| Crystal | Symmetry | System | Functional | Result |
|---|---|---|---|---|
| Ag2InAlTe4 | I-4 | - | r2SCAN | rigidity modulus 16 GPa; Young modulus 42 GPa |
| Cu8Ge | I4/mmm | - | r2SCAN, at 300 K with vibrations | V(300 K) from r2SCAN with phonon contributions 12.03 Å³/atom |
| La3AlO6 | Ia-3 | wavelength: 193 | HSE06 with independent particles | linear absorption coefficient at a wavelength of 193 nm from HSE06 hybrid-functional bands 15.28 per μm; ε∞ (HSE06-IPA) 3.72 |
| Li3Ni4SbO8 | C2/m | - | r2SCAN+U | maximum on-site magnetic moment 1.68 Bohr magnetons; magnetization 0.31 T; E(lowest non-FM order) − E(FM) -49 meV per magnetic atom |